At the r2SCAN+rVV10 level, monoclinic C8H7ClFNO in Cc shows a mean electron mass of 4.70 m_e.